## Sc4Ru2In5 in P2/m
DFT (r2SCAN) results
Sc–Ru nearest-neighbor distance: 2.59 Å
Ru–In nearest-neighbor distance: 2.81 Å
nearest-neighbour In–In distance: 2.98 Å